Crystal, Symmetry, Case, Functional, Remark, Result
diamond cubic Si, -, "interstitial Cr (Crᵢ), charge +1, spin 5/2, about Td symmetry, nucleus: Cr with 10 Si at 2.47 to 2.76 Å, part of the defect and with the most spin", HSE06, -, net spin on the atom (in its Voronoi cell) 3.964 electrons; net s spin on the atom (in its PAW sphere) 0.032 electrons; net p spin on the atom (in its PAW sphere) 0.038 electrons; net d spin on the atom (in its PAW sphere) 3.717 electrons
hydrogen interstitial (H_i) in amorphous Ga-Zn oxide with Ga:Zn = 1:1, -, site-averaged, HISS, "a learned potential made the glass; not checked against measurements; some of its traps are shallow in r2SCAN, and may ionise in a larger cell", energy as a hydroxyl beside two trapped electrons less that as a hydride (charge -1) -0.06 eV
α-cristobalite SiO₂(101) with 4.9 single Si-OH groups per nm², -, "reaction O-GaEt2* + H2O → O-GaEt(OH)* + C2H6 (co-reactant's ligand exchange; following O-H* + GaEt3 → O-GaEt2* + C2H6; the grafted Ga is bonded to one O and one OH of the surface), periodic surface cell, 1.63 nm²", r2SCAN+rVV10, -, length of the new Ga-O bond in the product 1.79 Å; length of the new H-O bond in the product 0.99 Å
O-deficient site (V_O) with added H close to the a-Al₂O₃/a-InGaZnO₄ interface, -, "z = 6.4 Å into amorphous InGaZnO₄, with z = 0 at interface 1", HISS, one site in one model; the defect moves or rebonds away from this site; a lower structure may be missing; the passivant doesn't stay bonded at the defect; includes a wider rearrangement of the stack; not checked against measurements, binding energy (positive if bound) relative to a free H atom (Fermi level at the VBM of amorphous InGaZnO4) 6.38 eV; binding energy (positive if bound) relative to a free H atom (Fermi level at mid-gap of amorphous InGaZnO4) 4.60 eV
AlF₃/α-AlF₃(01-12) with one AlF₃ unit added, -, "added Al atom (originally bonded to 5 F) carrying 1 HCOO (the surface has 1 F fewer), 1.92 nm^2 surface supercell", r2SCAN+rVV10, a state may be metastable, Bader charge of the Al atom 2.63 e; total Bader charge of the ligands -0.84 e; outward displacement of the Al atom 0.34 Å; length of the Al atom's shortest bond to the surface 1.82 Å; number of the Al atom's remaining bonds to the surface 3
β-Ga₂O₃, -, "substitutional Mn on the Ga site (Mn_Ga), charge +1, spin 3/2, on the Ga site with 6 O at a mean 2.00 Å, about Cs symmetry, nucleus: Ga with 6 O at 1.92 to 2.13 Å, 3.1 Å from the atom with the most spin, mean of 2 alike", PBEsol on HSE06 geometries, the isotropic part lacks core polarization, isotropic ⁶⁹Ga hyperfine coupling a 15.1 MHz; axial ⁶⁹Ga hyperfine coupling b (A∥ = a + 2b) 1.05 MHz
clean (110)-oriented GaSb surface, -, "reaction N (adatom) + Sb (top layer) → N (top layer) + Sb (adatom) (an adatom's exchange into the top layer), periodic surface cell, 1.58 nm²", RPBE//r2SCAN+rVV10, not checked against measurements; other bonds change too, reaction energy 0.18 eV
a-InGaZnO (In:Ga:Zn = 1:1:2), -, "O atom (neighbours Zn at 1.90 Å (which has 3 O), Zn at 1.98 Å (4 O), Zn at 2.00 Å (4 O), In at 2.24 Å (6 O); 2.55 Å from the defect) at an O vacancy (charge +2; the missing O was bonded to 2 In and 2 Zn; nearest metals Zn at 2.1 Å, In at 2.1 Å, In at 2.5 Å, Zn at 2.7 Å and Zn at 3.3 Å)", LAK on r2SCAN geometries, "such values missed their lab check; a learned potential made the glass; the sign means little, as η is near 1", quadrupole coupling C_Q of ¹⁷O -1.43 MHz; field-gradient asymmetry η 0.97
"splitting of surface-bound SiFI into surface-bound SiI and one fluorine adatom on the silicon/titanium-terminated (131) face of C54 TiSi₂ (a-axis shortest, c-axis longest)", -, -, RPBE//rev-vdW-DF2, -, activation barrier from the adsorbed reactant 0.12 eV
Ti(CH₃)Cl₃/purge/AlI₃/purge/H₂/purge thermal ALD cycle for TiAl on γ-TiAl(110) (Al-terminated), -, "doses: 10 Pa for 2 s then 100 Pa for 10 s then 100 Pa for 10 s, with 5 s purges", a mean-field microkinetic model on rev-vdW-DF2 (worse than guessing on published processes), "this model missed its lab check; growth from the precursor alone may be false; the model has no sink for the precursor's carbon, so any that stays limits growth; saturation is unsure, as dense layers rebuild the surface; no growth of TiAl, with solid TiC favoured; that may be false, as this functional puts deposition too far uphill; not yet steady", net Al growth per cycle (100 °C) 0.00 atoms/nm²; net Ti growth per cycle (100 °C) -0.0060 atoms/nm²
(100) TiO₂/SiO₂ SL (anatase), -, "1 + 1 cation planes per period, cell relaxed to zero stress, P21/m", r2SCAN+rVV10, not checked against measurements, computed band gap 2.59 eV
a-Si₃N₄ slab terminated by NH₂ (4.3 nm⁻²) and NH (4.3 nm⁻²), -, "reaction RuCpEt(CO)2 → RuC9H10O2* (in which the surface's Si-N bond parts; RuCpEt(CO)2 = dicarbonyl(cyclopentadienyl)(ethyl)ruthenium) at a full inhibitor layer of acetic acid (bound by AcOH + NH2* → C2H3O2* + NH3; 4.3 per nm²), 1.16 nm² supercell, gas pressure 10 Pa", transition-state theory on HSE06-D3(BJ)//r2SCAN+rVV10, "not checked against measurements; its edge-sharing tetrahedra may be unusually reactive; one patch of a glass that a learned potential made; the product can fall back, so it assumes a further step that takes 1 s; the slab has a lower form; with estimated vibrations", "log10 of the net rate per site in s⁻¹, ignoring competing reactions (150 °C) -15.1; log10 of the net rate per site in s⁻¹, ignoring competing reactions (250 °C) -13.0; log10 of the net rate per site in s⁻¹, ignoring competing reactions (350 °C) -12.3"
tungsten silicide (WSi₂), I4/mmm, interstitial N (Nᵢ), PBEsol, not checked against measurements, "formation energy relative to that of N's most stable site (extreme W-rich limit, where a native defect costs no energy) 1.11 eV; formation energy relative to that of N's most stable site (extreme Si-rich limit, where a native defect costs no energy) 2.23 eV; formation energy relative to that of N's most stable site (chemical potentials midway between their two extremes) 0.00 eV"
cubic diamond (C), -, "substitutional Pd atom (Pd_C), net charge: +1, unpaired electrons: 1", r2SCAN, "rough, as its spin state depends on the k-points", displacement of Pd from the lattice site 0.10 Å
inward diffusion of H at the Ir(111) surface, -, "the most weakly bound atom of an adsorbed layer of 15.5 H atoms/nm² (9 per cell), with the others left on the surface, from its most stable site up to 2.15 Å deep to that 2.15 to 4.3 Å deep, no tunneling", BEEF-vdW + harmonic transition-state theory on rescaled rev-vdW-DF2 geometries and vibrations, not checked against measurements, log10 of the rate constant in s⁻¹ (200 °C) 7.0; log10 of the rate constant in s⁻¹ (300 °C) 8.1; log10 of the rate constant in s⁻¹ (400 °C) 8.8
the gas-phase dissociative ionization e⁻ + SiCl4(PMe3) → SiCl3(PMe3)⁺ + Cl + 2 e⁻, -, -, PBE0-D3(BJ)//ωB97X-D3(BJ), not checked against measurements, thermochemical threshold energy at 0 K 8.95 eV
RbAu5, P6/mmm, r2SCAN structure, r2SCAN + Boltzmann transport with a constant mean free path, this method missed its lab check; a component's sign depends on the scattering that is assumed, ordinary weak-field Hall coefficient at 295 K (negative if electron-like) (field along a) -1.10 ×10⁻¹⁰ m³/C; ordinary weak-field Hall coefficient at 295 K (negative if electron-like) (field along c) -2.92 ×10⁻¹⁰ m³/C; ordinary weak-field Hall coefficient at 295 K (negative if electron-like) (averaged over directions) -1.71 ×10⁻¹⁰ m³/C
Si–Si bond breaking by HF attack on Si(OH)₃-SiH₂OH in water (cluster model for Si), -, "3 extra explicit H2O, [etchant] = 1 M, associative pathway", ωB97M-V/SMD//B3LYP-D4, this method missed its lab check, electronic energy of the product complex relative to the separated reactants -188.4 kJ/mol
intermetallic Ru₂Al₃, I4/mmm, "missing Al atom (v_Al), Wyckoff site with 4 equivalent positions per conventional cell, point symmetry 4mm", r2SCAN + dilute-defect thermodynamics with r2SCAN vibrations, this method missed its lab check on diffusion in compounds; uses lower magnetic states in which it wasn't relaxed, log10 of the equilibrium concentration per lattice site at 400 °C (stoichiometric crystal) -16.7; log10 of the equilibrium concentration per lattice site at 400 °C (0.2 at.% excess Al) -21.4; log10 of the equilibrium concentration per lattice site at 400 °C (0.2 at.% excess Ru) -12.1
amorphous In-Ga-Zn oxide (In:Ga:Zn = 2:1:1), -, "Ga atom (neighbours O at 1.79, 1.85, 1.86 and 1.99 Å; nearest metal Zn at 2.88 Å; 2.07 Å from the defect) at an O vacancy (charge +2; the missing O was bonded to 1 In, 1 Ga and 1 Zn; nearest metals Ga at 2.1 Å, Zn at 2.1 Å, In at 2.3 Å, In at 3.7 Å and In at 3.8 Å)", HSE06 ΔSCF on r2SCAN geometries, "not checked against measurements; a learned potential made the glass; without the cell's charged background, about 0.2 eV higher per unit of positive charge", core-level Ga 2p binding-energy shift (relative to its element's mean in the defect-free film) 0.82 eV
"P42/nmc tetragonal ZrO₂, Ca on 3.12% of cation sites, compensating O vacancies on 1.56% of O sites", -, "polar-phase (111) in-plane lattice, ε∥ = +1%, this phase in its lowest-energy epitaxial orientation, single quasirandom Zr₃₁CaO₆₃ supercell", r2SCAN+rVV10, not checked against measurements, shortest edge of the pseudocubic cell 5.110 Å; middle edge of the pseudocubic cell 5.112 Å; longest edge of the pseudocubic cell 5.220 Å
missing O atom near the SiO₂-on-Si₃N₄ interface, -, "layer: amorphous SiO₂, distance from interface 2: 4.1 Å, bonded atoms: 2 Si, Fermi level: VBM of a-Si₃N₄, reference: O₂ molecules", HSE06, one site in one model; includes a wider rearrangement of the stack; not converged with the cell's size; not checked against measurements, formation energy (charge -2) 10.56 eV
a-InGaZnO (In:Ga:Zn = 1:3:6), -, "O atom (bonded to 1 Ga and 3 Zn; 3.93 Å from the defect) at interstitial H (charge +1; as a hydroxyl; nearest metals Ga at 2.4 Å, Zn at 2.4 Å, Zn at 2.6 Å, Ga at 3.2 Å and Zn at 3.4 Å)", HSE06 on r2SCAN geometries, such values missed their lab check; a learned potential made the glass, quadrupole coupling C_Q of ¹⁷O -2.50 MHz
Al₂SiO₅ (amorphous), -, "one Ar atom, guest in the most stable position of one cell, its centre 2.45 Å from the nearest atom of the empty glass, nearest guest–host pair Ar–O at 2.71 Å", rev-vdW-DF2 on r2SCAN+rVV10 geometries, not checked against measurements; a learned potential made the glass, "solution energy (from the free gas, negative if bound) 0.80 eV"